Relaxed structures from a DFT study of these cases:
- rutile TiO2 with 1 Lu for Ti and 1 F for O in 16 formula units; lowest arrangement found, stress-free
- anatase TiO2 with 1 Lu for Ti and 1 F for O in 16 formula units; lowest arrangement found, stress-free
- α-PbO2-type TiO2 with 1 Lu for Ti and 1 F for O in 16 formula units; lowest arrangement found, stress-free

They can include metastable forms, forms that only their symmetry keeps from distorting, and reference structures, such as a clean host or a free molecule. Many lattices were held, and may come from another functional. Learned potentials proposed many of the starting structures, and made any amorphous part.

A crystal, started in the rutile structure (LuTi15O31F), loosely relaxed in PBEsol with the lattice free:
{"group": "Fmm2", "cell": {"a": 11.907, "b": 12.943, "c": 13.193}, "sites": [["F", "4a", 0, 0, 0.9735], ["Lu", "4a", 0, 0, 0.6236], ["O", "4a", 0, 0, 0.2732], ["O", "4a", 0, 0, 0.4608], ["O", "4a", 0, 0, 0.7854], ["O", "8b", 0.25, 0.25, 0.0225], ["O", "8b", 0.25, 0.25, 0.2196], ["O", "8c", 0, 0.2445, 0.7181], ["O", "8c", 0, 0.2453, 0.5245], ["O", "8d", 0.2492, 0, 0.2736], ["O", "8d", 0.2496, 0, 0.9658], ["O", "16e", 0.1213, 0.0981, 0.1206], ["O", "16e", 0.1243, 0.1517, 0.874], ["O", "16e", 0.1247, 0.1524, 0.3706], ["O", "16e", 0.1414, 0.1015, 0.6205], ["Ti", "4a", 0, 0, 0.1321], ["Ti", "8b", 0.25, 0.25, 0.382], ["Ti", "8c", 0, 0.249, 0.8825], ["Ti", "8d", 0.1237, 0, 0.3723], ["Ti", "8d", 0.1337, 0, 0.862], ["Ti", "8d", 0.244, 0, 0.1125], ["Ti", "16e", 0.126, 0.2473, 0.629]]}

A crystal, started in the rutile structure (LuTi15O31F), loosely relaxed in PBEsol with the lattice free:
{"group": "Cm", "cell": {"a": 11.905, "b": 12.94, "c": 8.883, "beta": 132.02}, "sites": [["F", "2a", 0.4023, 0.5, 0.3063], ["Lu", "2a", 0.0034, 0, 0.0094], ["O", "2a", 0.0961, 0, 0.6935], ["O", "2a", 0.0962, 0.5, 0.6908], ["O", "2a", 0.1541, 0.5, 0.3063], ["O", "2a", 0.1645, 0, 0.3308], ["O", "2a", 0.3406, 0.5, 0.682], ["O", "2a", 0.356, 0, 0.7051], ["O", "2a", 0.4041, 0, 0.3069], ["O", "4b", 0.0981, 0.245, 0.1963], ["O", "4b", 0.124, 0.4017, 0.0031], ["O", "4b", 0.1242, 0.3476, 0.4962], ["O", "4b", 0.128, 0.1517, 0.5052], ["O", "4b", 0.1421, 0.1015, 0.0029], ["O", "4b", 0.1525, 0.2499, 0.8048], ["O", "4b", 0.3498, 0.2498, 0.1987], ["O", "4b", 0.3597, 0.3986, 0.0036], ["O", "4b", 0.3733, 0.3486, 0.4959], ["O", "4b", 0.3769, 0.1528, 0.5026], ["O", "4b", 0.3791, 0.0983, 0.0013], ["O", "4b", 0.4045, 0.2552, 0.8084], ["Ti", "2a", 0.0091, 0.5, 0.015], ["Ti", "2a", 0.1187, 0.5, 0.4873], ["Ti", "2a", 0.1523, 0, 0.5332], ["Ti", "2a", 0.2317, 0.5, 0.9729], ["Ti", "2a", 0.2517, 0, 0.9941], ["Ti", "2a", 0.3742, 0, 0.4929], ["Ti", "2a", 0.3781, 0.5, 0.5158], ["Ti", "4b", 0.1192, 0.2477, 0.9863], ["Ti", "4b", 0.2402, 0.2495, 0.4797], ["Ti", "4b", 0.3671, 0.2521, 0.9867], ["Ti", "4b", 0.4907, 0.2508, 0.4804]]}

A crystal, started in the rutile structure (LuTi15O31F), loosely relaxed in PBEsol with the lattice free:
{"group": "Fmm2", "cell": {"a": 11.911, "b": 12.94, "c": 13.176}, "sites": [["F", "4a", 0, 0, 0.2862], ["Lu", "4a", 0, 0, 0.1236], ["O", "4a", 0, 0, 0.475], ["O", "4a", 0, 0, 0.7769], ["O", "4a", 0, 0, 0.9646], ["O", "8b", 0.25, 0.25, 0.0294], ["O", "8b", 0.25, 0.25, 0.2265], ["O", "8c", 0, 0.2445, 0.0308], ["O", "8c", 0, 0.2458, 0.2246], ["O", "8d", 0.2472, 0, 0.9762], ["O", "8d", 0.2484, 0, 0.2837], ["O", "16e", 0.1221, 0.0983, 0.6275], ["O", "16e", 0.1243, 0.1513, 0.3787], ["O", "16e", 0.1245, 0.1527, 0.8748], ["O", "16e", 0.1406, 0.1017, 0.1297], ["Ti", "4a", 0, 0, 0.6239], ["Ti", "8b", 0.25, 0.25, 0.3673], ["Ti", "8c", 0, 0.2488, 0.3669], ["Ti", "8d", 0.1212, 0, 0.8726], ["Ti", "8d", 0.1349, 0, 0.3923], ["Ti", "8d", 0.2466, 0, 0.6377], ["Ti", "16e", 0.1259, 0.2483, 0.1202]]}

A crystal, started in the rutile structure (LuTi15O31F), loosely relaxed in PBEsol with the lattice free:
{"group": "Cm", "cell": {"a": 11.908, "b": 12.949, "c": 8.879, "beta": 132.07}, "sites": [["F", "2a", 0.281, 0.5, 0.8069], ["Lu", "2a", 0.1305, 0, 0.5057], ["O", "2a", 0.038, 0, 0.8214], ["O", "2a", 0.0386, 0.5, 0.8214], ["O", "2a", 0.2297, 0.5, 0.206], ["O", "2a", 0.2314, 0, 0.206], ["O", "2a", 0.2933, 0, 0.8313], ["O", "2a", 0.4686, 0.5, 0.1821], ["O", "2a", 0.481, 0, 0.2071], ["O", "4b", 0.0068, 0.152, 0.0091], ["O", "4b", 0.0097, 0.3478, 0.0157], ["O", "4b", 0.0129, 0.4019, 0.5133], ["O", "4b", 0.0358, 0.2451, 0.3169], ["O", "4b", 0.2302, 0.2448, 0.7048], ["O", "4b", 0.2554, 0.402, 0.5132], ["O", "4b", 0.2573, 0.348, 0.009], ["O", "4b", 0.2609, 0.1522, 0.0155], ["O", "4b", 0.2745, 0.1015, 0.5112], ["O", "4b", 0.2844, 0.2501, 0.3139], ["O", "4b", 0.4819, 0.25, 0.7084], ["O", "4b", 0.4919, 0.3984, 0.5114], ["Ti", "2a", 0.0053, 0.5, 0.008], ["Ti", "2a", 0.0259, 0, 0.0289], ["Ti", "2a", 0.1221, 0.5, 0.4889], ["Ti", "2a", 0.2579, 0, 0.0079], ["Ti", "2a", 0.2582, 0.5, 0.0289], ["Ti", "2a", 0.3851, 0.5, 0.5269], ["Ti", "2a", 0.3971, 0, 0.5269], ["Ti", "4b", 0.0159, 0.2473, 0.5258], ["Ti", "4b", 0.1433, 0.25, 0.0313], ["Ti", "4b", 0.2683, 0.2473, 0.5266], ["Ti", "4b", 0.3935, 0.2513, 0.0317]]}

A crystal, started in the rutile structure (LuTi15O31F), relaxed in PBEsol with the lattice free:
{"group": "Cm", "cell": {"a": 11.87, "b": 13.039, "c": 8.831, "beta": 132.11}, "sites": [["F", "2a", 0.0831, 0.5, 0.7021], ["Lu", "2a", 0.1097, 0.5, 0.4854], ["O", "2a", 0.0927, 0, 0.6989], ["O", "2a", 0.1389, 0, 0.3014], ["O", "2a", 0.1567, 0.5, 0.2935], ["O", "2a", 0.3385, 0, 0.6942], ["O", "2a", 0.3533, 0.5, 0.6994], ["O", "2a", 0.3712, 0, 0.2914], ["O", "2a", 0.3988, 0.5, 0.3066], ["O", "4b", 0.0906, 0.2485, 0.1951], ["O", "4b", 0.1144, 0.0985, 0.9967], ["O", "4b", 0.1167, 0.1489, 0.4991], ["O", "4b", 0.1176, 0.4026, 0.9951], ["O", "4b", 0.1188, 0.3379, 0.5022], ["O", "4b", 0.1467, 0.2474, 0.8068], ["O", "4b", 0.3398, 0.2514, 0.1949], ["O", "4b", 0.3623, 0.4031, 0.9914], ["O", "4b", 0.3673, 0.347, 0.5015], ["O", "4b", 0.3699, 0.1512, 0.5013], ["O", "4b", 0.372, 0.0968, 0.0083], ["O", "4b", 0.3953, 0.2473, 0.8067], ["Ti", "2a", 0.0006, 0.5, 0.9999], ["Ti", "2a", 0.1247, 0, 0.5188], ["Ti", "2a", 0.2483, 0, 0.0048], ["Ti", "2a", 0.2588, 0.5, 0.0264], ["Ti", "2a", 0.3424, 0, 0.4769], ["Ti", "2a", 0.3693, 0.5, 0.5022], ["Ti", "2a", 0.4868, 0.5, 0.9849], ["Ti", "4b", 0.1118, 0.2475, 0.992], ["Ti", "4b", 0.2366, 0.2471, 0.489], ["Ti", "4b", 0.3618, 0.2489, 0.9921], ["Ti", "4b", 0.4863, 0.2524, 0.4889]]}

A crystal, started in the rutile structure (LuTi15O31F), relaxed in r2SCAN+rVV10 with the lattice free:
{"group": "Cm", "cell": {"a": 11.911, "b": 13.022, "c": 8.833, "beta": 132.31}, "sites": [["F", "2a", 0.0826, 0.5, 0.7015], ["Lu", "2a", 0.1095, 0.5, 0.4844], ["O", "2a", 0.0924, 0, 0.6979], ["O", "2a", 0.1387, 0, 0.3005], ["O", "2a", 0.1559, 0.5, 0.2925], ["O", "2a", 0.3382, 0, 0.6937], ["O", "2a", 0.353, 0.5, 0.699], ["O", "2a", 0.3715, 0, 0.2914], ["O", "2a", 0.3981, 0.5, 0.3056], ["O", "4b", 0.0902, 0.2484, 0.1946], ["O", "4b", 0.1144, 0.0985, 0.9962], ["O", "4b", 0.1166, 0.1489, 0.4987], ["O", "4b", 0.1172, 0.4024, 0.9941], ["O", "4b", 0.1183, 0.3379, 0.5015], ["O", "4b", 0.1461, 0.2472, 0.8056], ["O", "4b", 0.3395, 0.2516, 0.1944], ["O", "4b", 0.3616, 0.4031, 0.9902], ["O", "4b", 0.3668, 0.3472, 0.5008], ["O", "4b", 0.3699, 0.151, 0.5012], ["O", "4b", 0.372, 0.0968, 0.0082], ["O", "4b", 0.3948, 0.2473, 0.8055], ["Ti", "2a", 0.1242, 0, 0.5173], ["Ti", "2a", 0.2455, 0, 0.0034], ["Ti", "2a", 0.257, 0.5, 0.0249], ["Ti", "2a", 0.3426, 0, 0.4762], ["Ti", "2a", 0.369, 0.5, 0.5017], ["Ti", "2a", 0.4857, 0.5, 0.9848], ["Ti", "2a", 0.4986, 0, 0.9992], ["Ti", "4b", 0.1141, 0.2482, 0.9944], ["Ti", "4b", 0.2389, 0.2472, 0.4935], ["Ti", "4b", 0.3643, 0.2487, 0.995], ["Ti", "4b", 0.4888, 0.2524, 0.4935]]}

A crystal, started in the rutile structure (LuTi15O31F), relaxed in LDA with the lattice free:
{"group": "Cm", "cell": {"a": 11.785, "b": 12.926, "c": 8.754, "beta": 132.25}, "sites": [["F", "2a", 0.0828, 0.5, 0.6998], ["Lu", "2a", 0.1071, 0.5, 0.4794], ["O", "2a", 0.0923, 0, 0.6975], ["O", "2a", 0.1375, 0, 0.299], ["O", "2a", 0.1563, 0.5, 0.2903], ["O", "2a", 0.3379, 0, 0.6934], ["O", "2a", 0.3515, 0.5, 0.6974], ["O", "2a", 0.3691, 0, 0.2896], ["O", "2a", 0.3975, 0.5, 0.3042], ["O", "4b", 0.0903, 0.2483, 0.1943], ["O", "4b", 0.1135, 0.0985, 0.9946], ["O", "4b", 0.1164, 0.1489, 0.4982], ["O", "4b", 0.1164, 0.4022, 0.9923], ["O", "4b", 0.1183, 0.3382, 0.5009], ["O", "4b", 0.1461, 0.2471, 0.8046], ["O", "4b", 0.3394, 0.2515, 0.1943], ["O", "4b", 0.3614, 0.4028, 0.9898], ["O", "4b", 0.3668, 0.3473, 0.5007], ["O", "4b", 0.3705, 0.1508, 0.5016], ["O", "4b", 0.3724, 0.0968, 0.0086], ["O", "4b", 0.3942, 0.2472, 0.8043], ["Ti", "2a", 0.122, 0, 0.5134], ["Ti", "2a", 0.2434, 0, 0.0016], ["Ti", "2a", 0.2543, 0.5, 0.022], ["Ti", "2a", 0.3432, 0, 0.4776], ["Ti", "2a", 0.3694, 0.5, 0.5017], ["Ti", "2a", 0.4843, 0.5, 0.9842], ["Ti", "2a", 0.4958, 0, 0.9973], ["Ti", "4b", 0.116, 0.2484, 0.9977], ["Ti", "4b", 0.2422, 0.2472, 0.4995], ["Ti", "4b", 0.3669, 0.2492, 0.9996], ["Ti", "4b", 0.4918, 0.2523, 0.4993]]}

A crystal, started in the columbite structure (1 F, 1 Lu, 31 O and 15 Ti atoms), loosely relaxed in PBEsol with the lattice free:
48
Lattice="4.5678 5.5112 0.03 4.5866 -5.5268 0.0214 -0.0554 -0.0077 -9.8399" pbc="T T T"
O 3.332 -3.368 -9.499
O 8.07 -0.675 -9.39
F 3.395 2.059 -9.392
O 3.413 -0.596 -9.273
Ti 4.549 -4.527 -8.619
Ti 2.234 -1.799 -8.612
Ti 6.834 -1.795 -8.515
Ti 4.661 0.819 -8.497
O 5.822 -3.454 -7.753
O 0.99 -0.65 -7.788
O 5.794 2.074 -7.751
O 5.593 -0.674 -7.728
O 3.296 -2.118 -6.972
O 8.07 0.64 -6.983
O 3.315 3.373 -6.965
O 3.506 0.634 -6.92
Ti 4.564 4.533 -6.166
Ti 4.479 -1.021 -6.05
Ti 2.266 1.763 -6.137
Ti 6.82 1.751 -6.127
O 5.788 -2.131 -5.308
O 0.998 0.641 -5.317
O 5.563 0.64 -5.339
O 5.753 3.379 -5.329
O 3.284 -3.456 -4.547
O 3.468 -0.693 -4.505
O 8.09 -0.655 -4.514
O 3.27 2.083 -4.52
Ti 4.484 -4.596 -3.722
Ti 2.169 -1.824 -3.684
Ti 6.848 -1.789 -3.703
Ti 4.526 0.955 -3.689
O 5.663 -0.612 -3.006
O 0.985 -0.647 -2.876
O 5.722 2.081 -2.85
O 5.733 -3.388 -2.807
O 3.157 -2.219 -2.17
O 3.484 0.684 -2.091
O 3.292 3.417 -2.059
O 8.069 0.626 -2.029
Ti 2.189 1.798 -1.347
Lu 4.588 -1.048 -1.206
Ti 6.852 1.803 -1.242
Ti 4.54 4.531 -1.197
O 1.028 0.645 -0.426
O 5.794 3.428 -0.364
O 5.646 0.689 -0.302
O 6.029 -2.263 -0.245

A crystal, started in the columbite structure (1 F, 1 Lu, 31 O and 15 Ti atoms), loosely relaxed in PBEsol with the lattice free:
48
Lattice="4.5592 5.5043 0.024 4.6041 -5.5415 0.0208 -0.0483 -0.0029 -9.8115" pbc="T T T"
O 3.308 -3.425 -9.411
O 3.499 -0.679 -9.417
O 8.079 -0.675 -9.373
O 3.317 2.107 -9.375
Ti 4.537 -4.548 -8.574
Ti 2.307 -1.779 -8.485
Ti 6.82 -1.806 -8.55
Ti 4.518 0.95 -8.546
O 5.807 -3.44 -7.751
O 0.999 -0.665 -7.819
O 5.771 2.098 -7.751
O 5.591 -0.685 -7.704
O 3.514 0.626 -6.962
O 3.265 3.409 -6.966
O 3.314 -2.104 -6.943
O 8.072 0.637 -6.94
Ti 2.286 1.78 -6.162
Ti 4.607 -1.018 -6.057
Ti 6.796 1.747 -6.118
Ti 4.523 4.522 -6.148
O 1.108 0.571 -5.487
O 5.573 0.585 -5.284
O 5.716 3.392 -5.296
O 5.76 -2.211 -5.208
O 3.147 -3.336 -4.589
O 3.513 -0.67 -4.474
O 8.078 -0.735 -4.526
O 3.313 2.056 -4.496
Lu 4.635 -4.506 -3.731
Ti 2.238 -1.824 -3.72
Ti 4.522 0.935 -3.655
Ti 6.891 -1.829 -3.59
O 1.055 -0.701 -2.785
O 5.638 -0.672 -2.819
O 5.799 2.052 -2.786
O 5.998 -3.331 -2.698
O 3.374 -2.181 -2.088
O 3.548 0.616 -2.02
O 3.388 3.457 -2.01
F 8.018 0.587 -1.925
Ti 4.583 -1.039 -1.23
Ti 2.324 1.787 -1.185
Ti 6.718 1.886 -1.113
Ti 4.627 4.504 -1.131
O 5.625 0.629 -0.369
O 1.022 0.66 -0.425
O 5.85 -2.11 -0.346
O 5.83 3.369 -0.336

A crystal, started in the columbite structure (1 F, 1 Lu, 31 O and 15 Ti atoms), loosely relaxed in PBEsol with the lattice free:
48
Lattice="4.5686 5.5109 -0.0171 4.5847 -5.5243 -0.0057 0.0246 0.0101 -9.838" pbc="T T T"
O 3.337 -3.411 -9.454
O 3.568 -0.686 -9.483
O 8.146 -0.67 -9.454
O 3.36 2.079 -9.464
Ti 4.688 0.981 -8.721
Ti 4.551 -4.537 -8.591
Ti 2.315 -1.75 -8.591
Ti 6.881 -1.805 -8.647
O 5.756 -3.348 -7.933
O 5.692 -0.658 -7.818
O 5.843 2.113 -7.805
O 1.098 -0.603 -7.714
O 3.657 0.542 -7.15
O 3.35 -2.11 -6.978
O 8.107 0.671 -6.991
O 3.342 3.463 -7.031
Ti 4.496 -0.819 -6.271
Lu 2.29 1.729 -6.162
Ti 6.864 1.789 -6.147
Ti 4.549 4.55 -6.123
F 5.776 -2.08 -5.291
O 5.613 0.656 -5.341
O 5.81 3.393 -5.339
O 0.876 0.548 -5.199
O 3.484 -0.614 -4.609
O 3.322 -3.404 -4.517
O 8.026 -0.704 -4.511
O 3.388 2.156 -4.372
Ti 4.546 -4.562 -3.663
Ti 2.267 -1.775 -3.708
Ti 4.583 0.961 -3.676
Ti 6.959 -1.822 -3.522
O 5.83 -3.438 -2.864
O 5.595 -0.69 -2.884
O 5.829 2.097 -2.872
O 1.031 -0.685 -2.828
O 3.324 -2.122 -2.096
O 3.525 0.633 -2.065
O 8.083 0.616 -2.05
O 3.341 3.411 -1.993
Ti 4.584 -1.01 -1.259
Ti 6.896 1.795 -1.272
Ti 2.283 1.739 -1.212
Ti 4.625 4.567 -1.174
O 5.837 -2.123 -0.463
O 5.641 0.62 -0.464
O 1.036 0.631 -0.394
O 5.82 3.4 -0.384

A crystal, started in the columbite structure (1 F, 1 Lu, 31 O and 15 Ti atoms), loosely relaxed in PBEsol with the lattice free:
48
Lattice="4.5714 5.5111 0.0147 4.5893 -5.5259 0.0233 -0.041 0.0078 -9.8318" pbc="T T T"
O 3.333 -3.384 -9.367
O 8.093 -0.667 -9.42
O 3.314 2.143 -9.444
O 3.553 -0.64 -9.333
Ti 6.969 -1.903 -8.652
Ti 4.57 -4.551 -8.564
Ti 2.28 -1.765 -8.58
Ti 4.519 1.026 -8.616
O 5.787 -3.39 -7.781
F 5.626 -0.676 -7.788
O 5.784 2.09 -7.751
O 1.014 -0.651 -7.739
O 8.091 0.639 -6.957
O 3.512 0.667 -6.984
O 3.287 3.445 -7.006
O 3.282 -2.088 -6.949
Ti 2.225 1.797 -6.164
Ti 6.844 1.76 -6.146
Ti 4.576 4.516 -6.107
Ti 4.456 -0.963 -6.032
O 5.648 0.571 -5.456
O 5.732 -2.099 -5.324
O 0.997 0.627 -5.328
O 5.741 3.346 -5.214
O 3.145 2.215 -4.63
O 3.308 -3.449 -4.499
O 3.476 -0.705 -4.521
O 8.09 -0.652 -4.483
Ti 4.533 -4.571 -3.694
Ti 6.829 -1.805 -3.715
Ti 2.262 -1.852 -3.58
Lu 4.563 1.045 -3.649
O 1.045 -0.65 -2.85
O 5.805 -3.449 -2.849
O 5.648 -0.701 -2.774
O 5.971 2.207 -2.674
O 3.367 3.354 -2.119
O 3.409 -2.1 -2.001
O 8.134 0.617 -2.008
O 3.458 0.587 -1.87
Ti 2.216 1.771 -1.292
Ti 4.616 -0.965 -1.178
Ti 4.588 4.499 -1.243
Ti 6.95 1.776 -1.14
O 5.862 -2.107 -0.361
O 1.036 0.652 -0.382
O 5.655 0.663 -0.326
O 5.843 3.442 -0.334

A crystal, started in the columbite structure (1 F, 1 Lu, 31 O and 15 Ti atoms), loosely relaxed in PBEsol with the lattice free:
48
Lattice="4.5711 5.5126 0.032 4.589 -5.5275 0.0237 -0.0601 -0.0075 -9.8339" pbc="T T T"
O 3.251 -3.43 -9.367
O 3.494 -0.644 -9.359
F 3.272 2.054 -9.392
O 8.022 -0.711 -9.349
Ti 4.52 -4.557 -8.551
Ti 2.251 -1.778 -8.561
Ti 6.722 -1.772 -8.517
Ti 4.645 0.879 -8.427
O 1.061 -0.583 -7.891
O 5.715 -3.419 -7.736
O 5.561 -0.606 -7.662
O 5.725 2.147 -7.619
O 3.124 3.289 -7.069
O 3.289 -2.07 -6.898
O 3.477 0.639 -6.888
O 8.031 0.692 -6.931
Ti 2.228 1.805 -6.121
Lu 4.534 4.471 -6.089
Ti 4.476 -0.978 -5.972
Ti 6.858 1.796 -5.987
O 5.79 -2.082 -5.225
O 5.585 0.646 -5.215
O 1.029 0.702 -5.215
O 5.94 3.299 -5.095
O 3.338 2.165 -4.511
O 3.377 -3.428 -4.427
O 3.51 -0.629 -4.402
O 8.013 -0.597 -4.279
Ti 4.524 -4.61 -3.624
Ti 2.257 -1.814 -3.565
Ti 6.814 -1.78 -3.593
Ti 4.549 1.023 -3.611
O 5.81 -3.435 -2.792
O 1.022 -0.674 -2.784
O 5.59 -0.646 -2.757
O 5.813 2.082 -2.726
O 3.518 0.66 -1.992
O 3.295 3.396 -1.98
O 3.343 -2.123 -1.945
O 8.101 0.648 -1.912
Ti 2.182 1.785 -1.295
Ti 4.563 -0.964 -1.151
Ti 6.885 1.782 -1.112
Ti 4.545 4.516 -1.131
O 1.016 0.673 -0.399
O 5.812 -2.137 -0.338
O 5.609 0.661 -0.262
O 5.797 3.412 -0.303

A crystal, started in the columbite structure (1 F, 1 Lu, 31 O and 15 Ti atoms), relaxed in PBEsol with the lattice free:
48
Lattice="4.5866 5.5266 0.0163 4.5588 -5.5035 0.033 -0.0532 0.015 -9.8324" pbc="T T T"
O 3.253 -3.397 -9.398
O 3.481 -0.61 -9.427
O 8.024 -0.644 -9.384
O 3.245 2.124 -9.423
Ti 6.669 -1.745 -8.739
Ti 4.533 -4.51 -8.573
Ti 2.265 -1.759 -8.59
Ti 4.5 1.038 -8.548
O 1.073 -0.562 -7.91
O 5.558 -0.613 -7.764
O 5.732 -3.365 -7.732
O 5.717 2.197 -7.669
F 3.197 3.344 -7.108
O 3.291 -2.052 -6.952
O 8.051 0.729 -6.974
O 3.487 0.694 -6.945
Ti 4.542 -0.947 -6.114
Ti 2.167 1.759 -6.091
Ti 6.857 1.838 -6.084
Lu 4.578 4.526 -6.101
O 5.825 -2.073 -5.314
O 5.611 0.657 -5.297
O 1.065 0.664 -5.223
O 5.958 3.315 -5.15
O 3.364 2.175 -4.585
O 3.381 -3.421 -4.47
O 3.538 -0.626 -4.495
O 8.01 -0.567 -4.302
Ti 4.61 1.025 -3.705
Ti 2.312 -1.782 -3.641
Ti 6.84 -1.769 -3.62
Ti 4.502 -4.54 -3.549
O 5.817 -3.408 -2.808
O 1.037 -0.677 -2.819
O 5.586 -0.625 -2.83
O 5.826 2.088 -2.793
O 3.529 0.66 -2.072
O 3.34 -2.111 -2.006
O 3.33 3.408 -2.037
O 8.101 0.676 -1.941
Ti 4.491 -0.891 -1.254
Ti 2.269 1.769 -1.247
Ti 4.575 4.529 -1.195
Ti 6.831 1.807 -1.135
O 5.766 -2.092 -0.419
O 1.031 0.664 -0.43
O 5.826 3.419 -0.363
O 5.605 0.676 -0.336

A crystal, started in the columbite structure (1 F, 1 Lu, 31 O and 15 Ti atoms), loosely relaxed in r2SCAN+rVV10 with the lattice free:
48
Lattice="4.5822 5.5237 0.0171 4.5593 -5.5047 0.0325 -0.0535 0.0138 -9.8431" pbc="T T T"
O 3.255 -3.395 -9.408
O 3.477 -0.607 -9.438
O 8.019 -0.647 -9.394
O 3.245 2.126 -9.436
Ti 6.664 -1.747 -8.746
Ti 4.526 -4.516 -8.582
Ti 2.261 -1.757 -8.6
Ti 4.497 1.038 -8.558
O 1.075 -0.561 -7.911
O 5.561 -0.611 -7.768
O 5.724 -3.366 -7.741
O 5.706 2.203 -7.671
F 3.192 3.336 -7.121
O 3.292 -2.058 -6.959
O 3.482 0.689 -6.955
O 8.041 0.716 -6.981
Ti 4.54 -0.947 -6.121
Ti 2.162 1.756 -6.101
Ti 6.858 1.833 -6.09
Lu 4.573 4.506 -6.106
O 5.822 -2.077 -5.32
O 5.613 0.652 -5.298
O 1.067 0.657 -5.232
O 5.952 3.307 -5.147
O 3.367 2.182 -4.596
O 3.389 -3.415 -4.478
O 3.535 -0.62 -4.5
O 8.005 -0.567 -4.312
Ti 4.606 1.027 -3.71
Ti 4.503 -4.543 -3.56
Ti 2.313 -1.783 -3.644
Ti 6.837 -1.769 -3.623
O 5.815 -3.407 -2.812
O 1.041 -0.673 -2.82
O 5.588 -0.623 -2.829
O 5.822 2.09 -2.792
O 3.524 0.655 -2.076
O 3.343 -2.115 -2.009
O 3.33 3.402 -2.041
O 8.094 0.667 -1.947
Ti 4.492 -0.895 -1.254
Ti 2.267 1.765 -1.249
Ti 4.574 4.524 -1.197
Ti 6.831 1.801 -1.138
O 5.761 -2.099 -0.415
O 1.032 0.659 -0.427
O 5.818 3.411 -0.36
O 5.607 0.669 -0.334

A crystal, started in the columbite structure (1 F, 1 Lu, 31 O and 15 Ti atoms), loosely relaxed in LDA with the lattice free:
48
Lattice="4.5477 5.463 0.0204 4.5297 -5.4481 0.0328 -0.0573 0.0111 -9.7583" pbc="T T T"
O 3.452 -0.605 -9.35
O 3.211 2.099 -9.352
O 3.225 -3.366 -9.323
O 7.963 -0.644 -9.303
Ti 6.612 -1.741 -8.67
Ti 4.494 -4.481 -8.508
Ti 2.242 -1.755 -8.52
Ti 4.463 1.016 -8.485
O 1.062 -0.555 -7.842
O 5.688 -3.331 -7.675
O 5.511 -0.608 -7.704
O 5.667 2.173 -7.602
F 3.16 3.296 -7.062
O 3.265 -2.041 -6.895
O 3.457 0.677 -6.89
O 7.986 0.701 -6.915
Ti 4.508 -0.934 -6.065
Ti 2.143 1.736 -6.053
Ti 6.812 1.815 -6.031
Lu 4.531 4.451 -6.049
O 5.782 -2.059 -5.275
O 5.567 0.64 -5.257
O 1.051 0.646 -5.182
O 5.909 3.27 -5.1
O 3.339 2.159 -4.562
O 3.511 -0.613 -4.456
O 3.36 -3.379 -4.437
O 7.949 -0.561 -4.266
Ti 4.57 1.011 -3.679
Ti 2.298 -1.77 -3.606
Ti 6.783 -1.765 -3.593
Ti 4.474 -4.505 -3.529
O 5.778 -3.374 -2.791
O 1.029 -0.667 -2.795
O 5.543 -0.619 -2.811
O 5.784 2.065 -2.766
O 3.503 0.651 -2.06
O 3.316 -2.097 -1.983
O 3.299 3.366 -2.021
O 8.042 0.655 -1.919
Ti 4.466 -0.875 -1.238
Ti 2.252 1.753 -1.237
Ti 4.538 4.48 -1.18
Ti 6.788 1.789 -1.127
O 5.722 -2.081 -0.421
O 1.019 0.651 -0.426
O 5.779 3.374 -0.351
O 5.561 0.658 -0.333
